According to optB88-vdW//rev-vdW-DF2, the loss of one H atom from adsorbed CH$_{2}$NH to the Ru(10-15) surface, leaving CHNH* and H* (remark: not checked against measurements) has a reaction energy (each species adsorbed separately) of -0.27 eV. According to ωB97M-V//ωB97X-D3(BJ), gaseous CHF2CF2O (remark: not checked against measurements) has an adiabatic ionization energy (the cation is rearranged) of 7.36 eV. According to transition-state theory on r2SCAN+rVV10, the reaction Ga (adatom) + Al (top layer) → Ga (top layer) + Al (adatom) (an adatom's exchange into the top layer) on clean AlN(10-10) (1.23 nm² cell) (remark: not checked against measurements) has a log10 of the rate constant of crossing the barrier in s⁻¹ (1100 °C) of 3.7, a log10 of the rate constant of crossing the barrier in s⁻¹ (1350 °C) of 5.0 and a log10 of the rate constant of crossing the barrier in s⁻¹ (1600 °C) of 6.0. According to DD-r2SCAN, an Al monovacancy in α-Al$_{2}$O$_{3}$ in R-3c, rhombohedral (total spin moment of 2 μB in the +1 charge state and 3 μB in the 0 charge state, with a metastable structure in the +1 charge state) (remark: may be a broken-symmetry spin state; the spin is unsure; such values missed their lab check) has a relaxation energy (charge +1, from the geometry of charge 0) of 1.56 eV, a Huang Rhys factor (charge +1, from the geometry of charge 0) of 23, an effective phonon energy (charge +1, along the +1/0 configuration coordinate) of 61 meV, a relaxation energy (charge 0, from the geometry of charge +1) of 1.53 eV, a Huang Rhys factor (charge 0, from the geometry of charge +1) of 21 and an effective phonon energy (charge 0, along the +1/0 configuration coordinate) of 65 meV. According to r2SCAN+rVV10, SiH(NMe2)3 adsorbed on TiN(111), with a full layer of O in the places of the next N, and H on one O in three (associative (non-dissociative) adsorption at 1.08 nm⁻²) (remark: an idealized termination) has a net Bader charge on the adsorbate of 0.10 e and a work function change on adsorption of -0.33 eV. According to r2SCAN on r2SCAN+rVV10 geometries, 2H-MoSe$_{2}$ (space group P63/mmc) with V replacing 3.12% of the Mo atoms (5.0×10²⁰ cm⁻³) (neutral dopants periodically arranged in the layered bulk, cell fixed to the undoped r2SCAN+rVV10 one, spin-orbit interaction omitted) (remark: the same calculation in HSE06 missed its lab check) has an optical effective mass (undoped host with as many holes in rigid bands) of 0.997 m_e and a unscreened plasma energy (undoped host with as many holes in rigid bands) of 0.835 eV. At the a collision-limit estimate on r2SCAN-D4//PBE0-D3(BJ) level, the gas-phase reaction ZnPh2 → ZnPh + Ph (remark: not checked against measurements) shows a log10 of an upper bound on the high-pressure rate constant in s⁻¹ (200 °C) of -15.9, a log10 of an upper bound on the high-pressure rate constant in s⁻¹ (300 °C) of -9.6 and a log10 of an upper bound on the high-pressure rate constant in s⁻¹ (400 °C) of -5.2. At the optB88-vdW//rev-vdW-DF2 level, CpH on the Si/Ti-terminated Ti$_{5}$Si$_{3}$(0001) surface (remark: the same calculation in rev-vdW-DF2 missed its lab check on binding energies; the program warned about an electronic state) shows a harmonic free energy of adsorption at 10 Pa (200 °C) of -0.77 eV, a harmonic free energy of adsorption at 10 Pa (300 °C) of -0.49 eV and a harmonic free energy of adsorption at 10 Pa (400 °C) of -0.22 eV. At the rev-vdW-DF2 level, surface decomposition of SiH$_{2}$* to SiH* + H* on the Si termination of Mo$_{3}$Si(110) shows a Si-H distance in the transition state (breaking bond) of 2.43 Å, a magnitude of the transition state's imaginary frequency (rigid slab) of 429 cm-1, a net Bader charge on the adsorbate in the transition state of -0.34 e and a zero-point correction to the forward barrier of -0.06 eV. At the ωB97M(2)//PBE0-D3(BJ) level, the gas-phase reaction PtMe2(tmeda) → PtMe(tmeda) + Me (tmeda: tetramethylethylenediamine) (remark: not checked against measurements) shows a bond dissociation enthalpy at 298 K of 323.9 kJ/mol. At the rev-vdW-DF2 level, one Al atom filling a single Ir vacancy 0.8 Å beneath the Si-terminated (011) facet of IrSi (b < a < c setting) shows a height of Al above the clean surface's top atoms of -0.82 Å, a displacement of Al from the lattice site of 0.33 Å, a distance from Al to the nearest Si of 2.49 Å, a distance from Al to the nearest Ir of 2.65 Å, a Bader charge of Al of 1.86 e and a largest displacement of a host atom of 0.43 Å. At the optB88-vdW//r2SCAN+rVV10 level, bis(cyclopentadienyl)dimethylhafnium adsorbed on a full inhibitor layer of acetic acid (bound by AcOH → C2H3O2* + ½ H2; 7.4 per nm²), less one molecule per cell, on bare W(110) (1.48 nm² cell) (remark: not checked against measurements) shows a molecular adsorption energy (negative if bound) of -0.61 eV.